According to scalar-relativistic MP2, the germanium–rubidium neutral-atom pair in isolation (b = 0 trajectory on the lowest electronic state found, as a function of relative translational energy) (remark: not checked against measurements) has an internuclear separation at closest approach for E = 1 eV of 2.279 Å, an internuclear separation at closest approach for E = 3 eV of 2.058 Å, an internuclear separation at closest approach for E = 10 eV of 1.713 Å, an internuclear separation at closest approach for E = 30 eV of 1.410 Å, an internuclear separation at closest approach for E = 100 eV of 1.094 Å and an internuclear separation at closest approach for E = 300 eV of 0.833 Å.
At the scalar-relativistic Hartree-Fock level, a pair of neutral Bi atoms in vacuum (b = 0 trajectory on the lowest electronic state found, as a function of relative translational energy) (remark: not checked against measurements; lacks spin-orbit coupling, which matters here) shows an internuclear separation at closest approach for E = 1 eV of 2.398 Å, an internuclear separation at closest approach for E = 3 eV of 2.208 Å, an internuclear separation at closest approach for E = 10 eV of 1.944 Å, an internuclear separation at closest approach for E = 30 eV of 1.673 Å, an internuclear separation at closest approach for E = 100 eV of 1.368 Å and an internuclear separation at closest approach for E = 300 eV of 1.106 Å.
At the scalar-relativistic Hartree-Fock level, the beryllium–xenon neutral-atom pair in isolation (b = 0 trajectory on the lowest electronic state found, as a function of relative translational energy) (remark: not checked against measurements) shows an internuclear separation at closest approach for E = 1 eV of 2.621 Å, an internuclear separation at closest approach for E = 3 eV of 2.026 Å, an internuclear separation at closest approach for E = 10 eV of 1.550 Å, an internuclear separation at closest approach for E = 30 eV of 1.218 Å, an internuclear separation at closest approach for E = 100 eV of 0.864 Å and an internuclear separation at closest approach for E = 300 eV of 0.607 Å.
At the scalar-relativistic Hartree-Fock level, an isolated pair of neutral Li and Na atoms (lowest electronic state found, head-on collision, by centre-of-mass energy) (remark: not checked against measurements) shows an internuclear separation at closest approach for E = 1000 eV of 0.1812 Å and an internuclear separation at closest approach for E = 3000 eV of 0.0927 Å.
At the scalar-relativistic PBE0 level, the sodium–palladium neutral-atom pair in isolation (b = 0 trajectory on the lowest electronic state found, as a function of relative translational energy) (remark: not checked against measurements) shows an internuclear separation at closest approach for E = 1 eV of 1.879 Å, an internuclear separation at closest approach for E = 3 eV of 1.712 Å, an internuclear separation at closest approach for E = 10 eV of 1.464 Å, an internuclear separation at closest approach for E = 30 eV of 1.226 Å, an internuclear separation at closest approach for E = 100 eV of 0.960 Å and an internuclear separation at closest approach for E = 300 eV of 0.720 Å.
According to scalar-relativistic LDA, an isolated pair of neutral P and V atoms (lowest electronic state found, head-on collision, by centre-of-mass energy) (remark: not checked against measurements) has an internuclear separation at closest approach for E = 1000 eV of 0.449 Å and an internuclear separation at closest approach for E = 3000 eV of 0.2949 Å.
At the scalar-relativistic Hartree-Fock level, the helium–neon neutral-atom pair in isolation (b = 0 trajectory on the lowest electronic state found, as a function of relative translational energy) (remark: the same calculation in r2SCAN missed its lab check on noble gases' repulsion below 80 eV) shows an internuclear separation at closest approach for E = 1 eV of 1.561 Å, an internuclear separation at closest approach for E = 3 eV of 1.305 Å, an internuclear separation at closest approach for E = 10 eV of 1.019 Å, an internuclear separation at closest approach for E = 30 eV of 0.729 Å, an internuclear separation at closest approach for E = 100 eV of 0.4134 Å and an internuclear separation at closest approach for E = 300 eV of 0.2605 Å.
According to scalar-relativistic CCSD(T), the boron–barium neutral-atom pair in isolation (b = 0 trajectory on the lowest electronic state found, as a function of relative translational energy) (remark: not checked against measurements) has an internuclear separation at closest approach for E = 1000 eV of 0.4163 Å and an internuclear separation at closest approach for E = 3000 eV of 0.2608 Å.
At the scalar-relativistic CCSD(T) level, an isolated pair of neutral P and W atoms (lowest electronic state found, head-on collision, by centre-of-mass energy) (remark: not checked against measurements) shows an internuclear separation at closest approach for E = 1000 eV of 0.572 Å.
At the scalar-relativistic LDA level, the gallium–iridium neutral-atom pair in isolation (b = 0 trajectory on the lowest electronic state found, as a function of relative translational energy) (remark: not checked against measurements; lacks spin-orbit coupling, which matters here) shows an internuclear separation at closest approach for E = 1 eV of 1.719 Å, an internuclear separation at closest approach for E = 3 eV of 1.664 Å, an internuclear separation at closest approach for E = 10 eV of 1.537 Å, an internuclear separation at closest approach for E = 30 eV of 1.355 Å and an internuclear separation at closest approach for E = 100 eV of 1.114 Å.
According to scalar-relativistic LDA, an isolated pair of neutral K and Sb atoms (lowest electronic state found, head-on collision, by centre-of-mass energy) (remark: not checked against measurements) has an internuclear separation at closest approach for E = 1000 eV of 0.600 Å and an internuclear separation at closest approach for E = 3000 eV of 0.4064 Å.
According to scalar-relativistic r²SCAN, the manganese–molybdenum neutral-atom pair in isolation (b = 0 trajectory on the lowest electronic state found, as a function of relative translational energy) (remark: not checked against measurements) has an internuclear separation at closest approach for E = 1000 eV of 0.593 Å and an internuclear separation at closest approach for E = 3000 eV of 0.4119 Å.
According to scalar-relativistic r²SCAN, the ruthenium–tin neutral-atom pair in isolation (b = 0 trajectory on the lowest electronic state found, as a function of relative translational energy) (remark: not checked against measurements) has an internuclear separation at closest approach for E = 1000 eV of 0.705 Å and an internuclear separation at closest approach for E = 3000 eV of 0.508 Å.
According to scalar-relativistic MP2, the potassium–nickel neutral-atom pair in isolation (b = 0 trajectory on the lowest electronic state found, as a function of relative translational energy) (remark: not checked against measurements) has an internuclear separation at closest approach for E = 30 eV of 1.147 Å, an internuclear separation at closest approach for E = 100 eV of 0.903 Å, an internuclear separation at closest approach for E = 300 eV of 0.696 Å, an internuclear separation at closest approach for E = 1000 eV of 0.502 Å and an internuclear separation at closest approach for E = 3000 eV of 0.3349 Å.
According to scalar-relativistic ωB97M-V, an isolated pair of neutral Cs atoms (lowest electronic state found, head-on collision, by centre-of-mass energy) (remark: not checked against measurements) has an internuclear separation at closest approach for E = 1 eV of 2.911 Å, an internuclear separation at closest approach for E = 3 eV of 2.563 Å, an internuclear separation at closest approach for E = 10 eV of 2.165 Å, an internuclear separation at closest approach for E = 30 eV of 1.799 Å, an internuclear separation at closest approach for E = 100 eV of 1.396 Å and an internuclear separation at closest approach for E = 300 eV of 1.052 Å.
According to scalar-relativistic r²SCAN, an isolated pair of neutral S and W atoms (lowest electronic state found, head-on collision, by centre-of-mass energy) (remark: not checked against measurements; lacks spin-orbit coupling, which matters here) has an internuclear separation at closest approach for E = 1 eV of 1.645 Å, an internuclear separation at closest approach for E = 3 eV of 1.595 Å, an internuclear separation at closest approach for E = 10 eV of 1.477 Å, an internuclear separation at closest approach for E = 30 eV of 1.301 Å, an internuclear separation at closest approach for E = 100 eV of 1.048 Å and an internuclear separation at closest approach for E = 300 eV of 0.815 Å.